Relaxed structures from a DFT study of a Si vacancy near the interface of Al2O3 on Si(001)

They can include metastable forms and reference structures, such as a clean host or a free molecule. Learned potentials proposed many of the starting structures, and made any amorphous part.

A periodic cell (Al54H4O93Si103), relaxed in HSE06:
254
Lattice="10.8885 0 0 0 10.8885 0 0.0498 0.3116 31.9149" pbc="T T T"
O 9.746 1.717 0.026
O 1.414 4.22 0.116
O 4.028 7.104 0.126
Si 5.133 5.964 0.53
Si 8.371 2.587 0.638
Si 6.019 10.439 0.551
Si 0.188 5.202 0.66
Si 3.018 8.247 0.723
Si 10.693 0.51 0.773
Si 2.546 3.2 0.768
Si 7.818 8.914 0.885
Si 1.309 6.998 1.816
Si 6.868 6.989 1.849
Si 6.834 1.374 1.91
Si 4.091 4.407 1.97
Si 4.325 9.653 1.992
Si 1.457 1.559 2.053
Si 9.62 3.98 2.142
Si 9.45 9.994 2.228
Si 5.463 2.896 3.124
Si 2.908 0.148 3.218
Si 8.233 5.572 3.201
Si 0.019 8.405 3.225
Si 2.669 5.695 3.298
Si 5.574 8.276 3.368
Si 8.111 0.536 3.721
Si 0.073 2.544 3.696
Si 6.827 4.209 4.515
Si 1.461 9.74 4.54
Si 4.166 1.565 4.6
Si 4.099 6.983 4.648
Si 9.562 6.989 4.571
Si 1.413 4.238 4.66
Si 6.853 9.703 4.721
Si 0.146 0.497 5.633
Si 8.117 2.573 5.638
Si 5.516 5.602 5.931
Si 10.894 5.589 5.944
Si 5.423 0.141 6.01
Si 2.844 2.941 5.982
Si 2.735 8.35 5.976
Si 8.272 8.367 5.986
Si 9.518 4.058 7.111
Si 9.664 9.902 7.115
Si 6.822 1.509 7.297
Si 1.459 1.553 7.277
Si 4.178 4.296 7.326
Si 1.371 6.976 7.301
Si 6.884 6.964 7.289
Si 4.085 9.663 7.355
Si 8.258 0.185 8.61
Si 0.034 2.872 8.605
Si 8.228 5.51 8.555
Si 0.049 8.452 8.559
Si 2.744 0.154 8.675
Si 5.507 2.92 8.658
Si 2.777 5.635 8.653
Si 5.507 8.312 8.662
Si 9.576 7.002 9.875
Si 4.133 1.533 9.976
Si 9.585 1.53 10.03
Si 6.88 4.249 10.018
Si 1.397 4.253 9.964
Si 4.147 6.963 10.039
Si 1.385 9.699 10.047
Si 6.902 9.69 9.973
Si 5.548 0.201 11.3
Si 2.749 2.87 11.325
Si 0.054 5.671 11.271
Si 8.232 8.306 11.344
Si 0.031 0.161 11.43
Si 8.203 2.883 11.393
Si 5.553 5.625 11.395
Si 2.769 8.325 11.376
Si 4.171 4.191 12.644
Si 9.564 4.338 12.64
Si 4.205 9.717 12.62
Si 1.391 6.954 12.726
Si 1.415 1.54 12.761
Si 6.846 1.507 12.784
Si 6.923 6.984 12.798
Si 9.531 9.677 12.785
Si 10.857 2.976 14.001
Si 2.831 5.538 13.96
Si 2.878 11.02 14.015
Si 5.463 2.882 14.124
Si 10.894 8.291 14.12
Si 5.547 8.441 14.05
Si 8.162 0.156 14.213
Si 8.295 5.594 14.179
Si 4.172 6.984 15.217
Si 1.452 4.209 15.325
Si 1.467 9.686 15.314
Si 4.115 1.498 15.527
Si 9.511 1.674 15.46
Si 6.854 4.213 15.492
Si 9.615 6.961 15.648
Si 6.785 9.703 15.671
Si 0.482 0.621 16.348
Si 2.163 2.301 16.533
Si 5.716 5.921 16.609
Si 2.693 8.146 16.579
Si 0.532 5.818 16.732
Si 7.97 2.736 17.011
Si 7.991 8.124 16.994
Si 5.612 0.45 17.058
O 1.585 7.032 17.1
O 6.863 6.939 17.241
O 6.986 1.39 17.477
H 4.948 5.365 17.74
H 0.17 0.331 17.778
O 3.592 8.706 17.785
O 2.159 2.366 18.198
O 0.456 5.063 18.188
O 8.293 3.346 18.448
O 8.525 8.768 18.369
O 5.21 0.392 18.695
Al 1.052 3.63 19.237
Al 1.608 0.859 19.269
O 1.465 10.041 19.29
Al 7.035 0.892 19.384
Al 3.725 8.259 19.444
O 8.789 0.604 19.597
O 2.483 4.661 19.625
O 5.421 7.593 19.636
O 0.346 2.051 19.687
O 5.382 4.699 19.831
Al 1.147 6.045 19.756
O 7.907 5.598 19.867
Al 8.645 9.628 19.92
O 2.234 7.476 19.988
Al 7.651 3.76 20.131
Al 6.245 6.133 20.079
O 10.68 7.201 20.102
O 6.586 2.294 20.3
O 6.908 10.164 20.285
Al 4.452 0.226 20.384
Al 0.846 8.78 20.36
O 2.903 1.065 20.48
Al 9.837 1.585 20.632
Al 3.888 4.42 20.603
O 0.247 4.673 20.56
Al 9.111 6.62 20.709
O 4.283 9.42 20.658
O 10.154 9.614 20.821
Al 6.016 8.737 20.951
O 8.063 8.096 21.081
O 9.067 3.114 21.157
O 4.135 3.022 21.647
O 6.114 6.571 21.824
O 5.235 0.725 21.906
O 3.404 5.481 22.04
O 10.608 0.913 22.052
Al 2.811 1.89 22.053
Al 5.856 2.49 22.062
O 6.932 4.037 22.066
Al 10.434 4.43 22.142
O 1.365 9.182 22.126
O 9.079 5.68 22.237
O 1.533 3.107 22.387
Al 10.634 10.015 22.531
O 6.203 9.13 22.723
Al 4.657 6.447 22.782
O 7.361 1.657 22.912
Al 8.192 8.427 22.89
Al 6.658 10.921 22.916
Al 8.325 3.107 22.969
Al 2.169 4.63 23.006
O 0.714 5.592 23.061
Al 7.218 5.557 23.114
O 9.983 8.282 23.197
O 2.164 0.877 23.325
O 3.976 7.95 23.271
O 8.334 10.196 23.274
O 10.072 3.157 23.433
Al 2.414 8.742 23.427
Al 0.431 1.798 23.506
O 5.286 2.717 23.992
O 5.48 5.549 24.022
Al 10.894 6.97 23.965
O 7.644 7.138 23.972
O 7.967 4.336 24.317
Al 4.967 9.165 24.285
O 10.742 10.796 24.256
O 2.97 4.139 24.48
O 5.716 10.813 24.496
O 1.454 7.82 24.6
Al 4.741 4.184 24.736
O 3.187 9.743 24.722
Al 9.127 10.457 24.855
Al 2.13 0.42 25.085
Al 5.071 1.406 25.107
O 1.04 2.037 25.296
O 10.277 6.119 25.385
Al 8.882 5.041 25.609
O 3.436 1.544 25.692
Al 7.391 7.664 25.663
O 5.7 8.282 25.661
O 8.553 9.022 25.721
Al 2.329 3.112 25.879
O 8.538 0.575 26.21
Al 1.979 8.412 26.229
O 4.494 4.31 26.516
O 7.744 6.087 26.459
O 1.435 10.203 26.464
O 5.859 1.973 26.601
O 1.844 4.851 26.677
O 9.863 4.203 26.847
O 3.455 7.413 26.781
Al 0.266 5.722 26.971
Al 3.415 5.679 27.103
Al 7.346 1.337 27.215
O 0.781 7.5 27.226
Al 5.189 8.093 27.439
Al 8.225 9.729 27.38
O 2.762 2.834 27.749
Al 4.73 2.83 27.728
O 7.244 8.259 27.686
Al 0.402 10.844 27.773
Al 9.653 2.958 28.031
O 9.933 9.701 27.979
O 7.946 2.612 28.222
Al 7.619 6.562 28.187
O 7.053 10.852 28.247
O 5.645 6.505 28.254
O 10.603 1.501 28.361
O 4.703 9.389 28.432
Al 10.628 8.118 28.533
O 9.417 6.883 28.625
O 0.489 5.229 28.75
O 4.428 1.315 28.836
Al 1.894 4.182 28.814
O 3.326 5.244 28.872
Al 2.698 1.518 28.991
O 5.605 3.742 29.008
O 1.765 10.93 28.986
Al 5.467 10.72 29.174
O 7.952 5.193 29.301
Al 5.011 5.376 29.435
Al 7.293 3.61 29.591
O 9.883 3.486 29.71
Al 9.79 5.381 29.699
O 1.634 2.697 29.886
O 0.522 8.583 29.945
Al 10.85 2.07 30.215
Al 1.357 9.944 30.435
O 5.78 10.902 30.883
O 5.548 5.597 31.037
O 0.373 0.436 31.123
O 7.563 3.221 31.24
O 10.164 5.846 31.336
H 8.548 8.964 31.493
O 2.612 9.615 31.515
H 3.345 2.815 31.602

A periodic cell (Al54H4O93Si103, charge -1, net moment 1 μB), relaxed in HSE06:
254
Lattice="10.8885 0 0 0 10.8885 0 0.0498 0.3116 31.9149" pbc="T T T"
O 9.748 1.651 0.003
O 1.418 4.151 0.131
O 4.033 7.028 0.131
Si 6.02 10.386 0.509
Si 8.364 2.512 0.639
Si 5.119 5.872 0.55
Si 0.193 5.138 0.684
Si 3.029 8.182 0.723
Si 7.755 8.749 0.686
Si 10.684 0.418 0.755
Si 2.515 3.112 0.827
Si 1.345 6.913 1.826
Si 6.837 6.922 1.842
Si 6.901 1.238 1.918
Si 4.112 4.303 2.001
Si 4.326 9.617 1.975
Si 9.424 9.75 1.99
Si 1.383 1.505 2.109
Si 9.599 3.919 2.159
Si 5.543 2.812 3.144
Si 2.904 0.118 3.213
Si 8.233 5.547 3.199
Si 0.025 8.335 3.162
Si 2.69 5.622 3.315
Si 5.559 8.233 3.361
Si 8.322 0.305 3.562
Si 10.885 2.501 3.768
Si 6.837 4.222 4.548
Si 1.395 9.747 4.503
Si 4.175 1.54 4.594
Si 4.065 6.977 4.646
Si 9.57 6.973 4.561
Si 6.9 9.672 4.622
Si 1.392 4.205 4.668
Si 0.038 0.535 5.557
Si 8.208 2.866 5.89
Si 5.497 5.622 5.932
Si 5.514 0.156 5.952
Si 2.843 2.926 5.977
Si 0.039 5.625 5.955
Si 2.719 8.397 5.952
Si 8.267 8.361 5.962
Si 9.642 9.919 7.093
Si 1.406 1.557 7.233
Si 6.857 1.561 7.294
Si 9.545 4.247 7.271
Si 4.17 4.298 7.322
Si 1.385 7.023 7.304
Si 6.877 6.99 7.291
Si 4.114 9.72 7.306
Si 2.741 0.195 8.635
Si 8.261 0.211 8.609
Si 0.051 2.911 8.624
Si 2.78 5.658 8.647
Si 5.498 8.353 8.644
Si 0.043 8.495 8.553
Si 5.508 2.936 8.661
Si 8.225 5.634 8.652
Si 9.581 7.094 9.932
Si 4.118 1.567 9.971
Si 9.59 1.56 10.03
Si 1.407 4.287 9.979
Si 6.875 4.28 10.027
Si 4.152 6.992 10.028
Si 1.398 9.735 10.027
Si 6.894 9.727 9.97
Si 5.535 0.235 11.295
Si 2.754 2.905 11.337
Si 0.052 5.707 11.28
Si 0.044 0.194 11.424
Si 8.203 2.911 11.394
Si 5.551 5.657 11.398
Si 2.769 8.352 11.364
Si 8.226 8.376 11.377
Si 9.564 4.366 12.644
Si 4.202 9.744 12.616
Si 4.175 4.225 12.653
Si 1.395 6.986 12.727
Si 6.842 1.536 12.782
Si 1.418 1.573 12.766
Si 6.923 7.016 12.803
Si 9.537 9.731 12.801
Si 2.879 0.157 14.016
Si 10.858 3.005 14.005
Si 2.833 5.57 13.964
Si 5.468 2.912 14.128
Si 10.895 8.323 14.121
Si 5.542 8.47 14.052
Si 8.162 0.198 14.222
Si 8.293 5.622 14.182
Si 4.173 7.012 15.223
Si 1.455 4.238 15.326
Si 1.47 9.712 15.318
Si 4.119 1.523 15.527
Si 9.513 1.708 15.47
Si 6.857 4.238 15.501
Si 9.617 6.987 15.646
Si 6.788 9.728 15.67
Si 0.488 0.651 16.345
Si 2.168 2.329 16.53
Si 5.717 5.947 16.611
Si 2.692 8.169 16.584
Si 0.533 5.843 16.731
Si 7.973 2.759 17.018
Si 7.993 8.146 16.991
Si 5.614 0.471 17.056
O 1.584 7.056 17.113
O 6.864 6.964 17.249
O 6.986 1.412 17.485
H 4.946 5.396 17.744
H 0.184 0.365 17.78
O 3.591 8.726 17.794
O 2.158 2.386 18.199
O 0.457 5.082 18.187
O 8.528 8.784 18.371
O 8.3 3.357 18.461
O 5.214 0.405 18.699
Al 1.047 3.643 19.232
Al 1.603 0.871 19.257
O 1.459 10.052 19.293
Al 7.033 0.899 19.383
Al 3.723 8.267 19.447
O 8.788 0.61 19.6
O 2.478 4.672 19.631
O 5.416 7.598 19.645
O 0.343 2.064 19.686
O 5.381 4.705 19.833
Al 1.143 6.056 19.751
O 7.907 5.603 19.873
Al 8.644 9.634 19.922
O 2.232 7.485 19.993
Al 7.653 3.766 20.138
Al 6.245 6.138 20.081
O 10.678 7.212 20.104
O 6.587 2.3 20.304
O 6.91 10.169 20.29
Al 4.448 0.236 20.382
Al 0.843 8.789 20.362
O 2.898 1.073 20.475
Al 9.838 1.591 20.631
Al 3.886 4.425 20.602
O 0.235 4.687 20.552
Al 9.114 6.62 20.714
O 4.282 9.43 20.659
O 10.15 9.618 20.825
Al 6.013 8.745 20.951
O 8.064 8.097 21.084
O 9.071 3.118 21.164
O 4.13 3.025 21.644
O 6.117 6.569 21.828
O 5.237 0.728 21.902
O 10.609 0.916 22.048
Al 2.794 1.903 22.044
O 3.406 5.486 22.038
Al 5.855 2.491 22.064
O 6.933 4.037 22.066
Al 10.441 4.423 22.141
O 1.363 9.19 22.129
O 9.083 5.677 22.241
O 1.518 3.123 22.366
Al 10.627 10.018 22.532
O 6.2 9.131 22.723
Al 4.66 6.447 22.784
O 7.365 1.657 22.909
Al 8.193 8.423 22.893
Al 6.66 10.922 22.91
Al 8.327 3.107 22.971
Al 2.169 4.633 23
O 0.715 5.595 23.06
Al 7.219 5.555 23.117
O 9.983 8.28 23.2
O 2.159 0.895 23.325
O 3.974 7.947 23.27
O 8.336 10.195 23.263
O 10.072 3.154 23.44
Al 2.414 8.745 23.427
Al 0.423 1.789 23.516
O 5.289 2.713 23.984
O 5.48 5.543 24.022
Al 10.891 6.967 23.971
O 7.642 7.135 23.974
O 7.965 4.332 24.318
Al 4.968 9.167 24.281
O 10.732 10.806 24.251
O 2.973 4.12 24.46
O 5.725 10.813 24.494
O 1.454 7.823 24.6
Al 4.738 4.177 24.73
O 3.198 9.762 24.697
Al 9.118 10.464 24.851
Al 2.141 0.424 25.086
Al 5.077 1.405 25.105
O 1.044 2.034 25.298
O 10.269 6.111 25.384
Al 8.879 5.027 25.616
O 3.444 1.549 25.696
Al 7.389 7.656 25.671
O 5.694 8.27 25.652
O 8.539 9.027 25.707
Al 2.322 3.123 25.881
O 8.537 0.585 26.198
Al 1.966 8.397 26.239
O 4.48 4.304 26.507
O 7.738 6.073 26.46
O 1.436 10.19 26.453
O 5.87 1.984 26.587
O 1.836 4.863 26.624
O 9.862 4.186 26.849
O 3.448 7.4 26.775
Al 0.264 5.702 26.971
Al 3.392 5.666 27.098
Al 7.348 1.339 27.213
O 0.77 7.485 27.221
Al 5.181 8.074 27.428
Al 8.217 9.722 27.372
O 2.742 2.845 27.75
Al 4.723 2.823 27.715
O 7.249 8.242 27.671
Al 0.408 10.824 27.78
Al 9.663 2.94 28.043
O 9.926 9.689 27.956
O 7.954 2.599 28.231
Al 7.618 6.545 28.194
O 7.042 10.841 28.222
O 5.646 6.5 28.263
O 10.613 1.481 28.364
O 4.689 9.386 28.389
Al 10.613 8.106 28.525
O 9.418 6.859 28.623
O 0.5 5.213 28.743
O 4.421 1.309 28.796
Al 1.896 4.165 28.871
O 3.32 5.237 28.867
Al 2.693 1.509 28.982
O 5.604 3.732 28.988
O 1.79 10.906 28.966
Al 5.45 10.709 29.149
O 7.955 5.173 29.304
Al 5.007 5.361 29.437
Al 7.283 3.595 29.601
O 9.907 3.472 29.712
Al 9.797 5.359 29.713
O 1.644 2.675 29.898
O 0.518 8.589 29.918
Al 10.856 2.051 30.247
Al 1.388 9.921 30.427
O 5.732 10.887 30.847
O 5.539 5.523 31.041
O 0.434 0.425 31.105
O 7.576 3.184 31.232
H 8.255 8.689 31.222
O 10.192 5.809 31.343
O 2.636 9.526 31.484
H 3.302 2.695 31.67

A periodic cell (Al54H4O93Si103, charge -2), relaxed in HSE06:
254
Lattice="10.8885 0 0 0 10.8885 0 0.0498 0.3116 31.9149" pbc="T T T"
O 4.123 7.181 0.091
Si 0.265 5.41 0.504
Si 8.415 2.615 0.579
Si 2.656 3.315 0.607
Si 5.209 6.039 0.555
Si 6.147 10.57 0.646
Si 10.765 0.496 0.724
Si 3.138 8.345 0.701
Si 7.904 9.006 0.949
Si 1.452 7.046 1.774
Si 1.485 1.698 1.896
Si 9.681 4.171 1.856
Si 6.91 7.092 1.876
Si 4.147 4.459 1.955
Si 4.388 9.767 2.017
Si 7.112 1.422 2.108
Si 9.594 10.034 2.26
Si 5.538 2.906 3.105
Si 8.278 5.614 3.123
Si 2.866 0.24 3.181
Si 0.094 8.368 3.173
Si 2.719 5.714 3.302
Si 10.788 2.705 3.362
Si 5.679 8.42 3.414
Si 8.844 0.776 4.012
Si 1.344 4.216 4.535
Si 6.875 4.253 4.493
Si 9.594 6.99 4.539
Si 1.465 9.719 4.527
Si 4.19 1.585 4.563
Si 4.178 7.043 4.622
Si 7.098 9.868 4.665
Si 10.743 0.138 5.663
Si 8.171 2.66 5.664
Si 5.502 0.155 5.943
Si 2.737 2.883 5.892
Si 0.023 5.578 5.904
Si 5.503 5.583 5.893
Si 2.773 8.354 5.939
Si 8.237 8.303 5.974
Si 1.287 1.454 7.127
Si 9.517 4.098 7.124
Si 4.123 4.228 7.245
Si 6.848 1.535 7.273
Si 6.853 6.92 7.28
Si 1.399 6.954 7.266
Si 4.12 9.69 7.296
Si 9.644 9.666 7.257
Si 2.681 0.145 8.572
Si 8.242 0.137 8.594
Si 10.9 2.831 8.563
Si 5.468 2.882 8.622
Si 8.212 5.498 8.566
Si 2.781 5.591 8.612
Si 0.057 8.31 8.642
Si 5.492 8.305 8.634
Si 4.078 1.496 9.926
Si 1.388 4.205 9.927
Si 9.561 6.921 9.933
Si 9.567 1.493 10.005
Si 6.845 4.213 9.993
Si 4.138 6.936 10.007
Si 1.392 9.666 10.02
Si 6.88 9.666 9.968
Si 5.5 0.17 11.274
Si 2.733 2.836 11.307
Si 0.042 5.588 11.286
Si 8.218 8.282 11.345
Si 0.025 0.128 11.405
Si 8.173 2.841 11.369
Si 5.54 5.601 11.377
Si 2.763 8.293 11.359
Si 4.157 4.162 12.628
Si 9.539 4.273 12.642
Si 4.188 9.682 12.618
Si 1.4 1.507 12.749
Si 1.377 6.916 12.708
Si 6.813 1.472 12.764
Si 6.907 6.954 12.793
Si 9.521 9.654 12.776
Si 2.819 5.508 13.949
Si 10.835 2.926 14.003
Si 2.863 10.991 14.011
Si 5.448 2.853 14.118
Si 10.884 8.261 14.106
Si 5.533 8.411 14.051
Si 8.281 5.559 14.171
Si 8.138 11.016 14.203
Si 4.162 6.949 15.215
Si 1.431 4.181 15.311
Si 1.455 9.654 15.311
Si 4.096 1.473 15.53
Si 9.491 1.633 15.467
Si 6.844 4.18 15.494
Si 9.599 6.935 15.635
Si 6.765 9.679 15.675
Si 0.468 0.587 16.351
Si 2.139 2.28 16.533
Si 5.708 5.889 16.609
Si 2.686 8.116 16.575
Si 0.519 5.796 16.716
Si 7.961 2.706 17.022
Si 7.977 8.099 16.989
Si 5.592 0.432 17.074
O 1.573 7.007 17.098
O 6.851 6.912 17.246
O 6.966 1.37 17.497
H 4.942 5.334 17.743
H 0.163 0.305 17.786
O 3.58 8.674 17.787
O 2.124 2.356 18.201
O 0.446 5.046 18.174
O 8.515 8.743 18.364
O 8.302 3.316 18.458
O 5.186 0.385 18.718
Al 0.999 3.622 19.248
Al 1.586 0.851 19.269
O 1.463 10.03 19.301
Al 7.012 0.869 19.406
Al 3.71 8.242 19.45
O 8.767 0.576 19.606
O 0.318 2.032 19.702
O 2.429 4.64 19.672
O 5.403 7.571 19.66
O 5.325 4.701 19.848
Al 1.117 6.036 19.752
O 7.892 5.559 19.89
Al 8.629 9.586 19.923
O 2.218 7.461 19.992
Al 6.23 6.105 20.106
O 10.664 7.202 20.101
Al 7.677 3.727 20.153
O 6.579 2.288 20.312
O 6.899 10.126 20.285
Al 4.415 0.228 20.41
Al 0.833 8.77 20.369
O 2.867 1.07 20.498
O 0.143 4.694 20.523
Al 9.815 1.545 20.649
Al 3.848 4.408 20.637
Al 9.126 6.554 20.736
O 4.26 9.415 20.66
O 10.141 9.601 20.819
Al 5.99 8.721 20.962
O 8.072 8.054 21.091
O 9.069 3.075 21.183
O 4.106 3.003 21.679
O 6.119 6.553 21.844
O 5.249 0.712 21.904
Al 2.705 1.941 22.046
O 10.575 0.881 22.068
Al 5.844 2.486 22.096
O 6.934 4.023 22.082
O 3.406 5.484 22.061
O 1.344 9.172 22.137
Al 10.501 4.365 22.168
O 1.475 3.21 22.292
O 9.094 5.629 22.271
Al 10.593 9.986 22.54
O 6.183 9.118 22.724
Al 4.667 6.431 22.807
O 7.373 1.64 22.916
Al 8.184 8.391 22.896
Al 6.66 10.908 22.908
Al 8.326 3.101 22.992
Al 2.183 4.638 23.042
Al 7.217 5.536 23.146
O 0.726 5.597 23.072
O 9.976 8.262 23.206
O 8.328 10.166 23.246
O 2.065 0.931 23.319
O 3.971 7.927 23.276
Al 2.412 8.724 23.423
O 10.069 3.109 23.475
Al 0.334 1.689 23.608
O 5.347 2.739 24.018
O 5.483 5.53 24.041
Al 10.891 6.957 23.985
O 7.62 7.13 23.998
Al 4.957 9.174 24.28
O 10.669 10.803 24.271
O 7.972 4.325 24.35
O 2.989 4.043 24.46
O 5.757 10.807 24.502
O 1.459 7.819 24.612
O 3.208 9.791 24.623
Al 4.739 4.182 24.793
Al 9.055 10.463 24.858
Al 2.174 0.412 25.08
Al 5.111 1.408 25.11
O 1.023 1.98 25.365
O 10.252 6.117 25.386
O 3.464 1.515 25.596
Al 8.857 5.068 25.646
Al 7.333 7.675 25.694
O 5.631 8.279 25.681
O 8.498 9.034 25.718
Al 2.308 3.099 25.926
O 8.483 0.594 26.197
Al 1.937 8.358 26.275
O 1.456 10.162 26.445
O 1.815 4.884 26.525
O 7.698 6.096 26.485
O 5.845 1.991 26.627
O 4.491 4.38 26.561
O 9.864 4.255 26.898
O 3.401 7.387 26.89
Al 0.295 5.674 26.971
Al 7.335 1.365 27.248
Al 3.286 5.612 27.212
O 0.713 7.473 27.203
Al 8.199 9.751 27.389
Al 5.133 8.108 27.493
O 2.86 2.766 27.649
O 7.199 8.285 27.667
Al 4.704 2.852 27.751
Al 0.428 10.859 27.757
O 9.928 9.728 27.939
Al 9.684 2.988 28.061
O 7.967 2.655 28.216
Al 7.564 6.597 28.212
O 5.63 6.548 28.338
O 7.064 10.882 28.286
O 10.582 1.501 28.374
Al 10.604 8.141 28.51
O 4.728 9.428 28.501
O 9.342 6.964 28.635
O 0.517 5.348 28.806
O 4.453 1.357 28.933
O 1.805 11.003 28.933
Al 2.707 1.618 28.961
O 5.595 3.787 29.011
O 3.262 5.246 29.036
O 7.945 5.209 29.303
Al 5.482 10.767 29.268
Al 4.998 5.399 29.499
Al 7.27 3.628 29.579
Al 9.749 5.462 29.65
O 9.951 3.548 29.721
Al 1.755 4.532 29.745
O 0.637 8.629 29.824
O 1.629 2.719 29.93
Al 10.84 2.043 30.208
Al 1.447 9.984 30.375
O 5.89 10.978 30.961
O 0.401 0.412 31.057
O 5.604 5.612 31.076
O 7.565 3.143 31.181
O 10.281 6.098 31.171
H 3.535 3.089 31.405
H 8.613 9.065 31.541
O 2.702 9.665 31.458
O 1.623 4.734 31.626
O 9.819 1.996 31.878
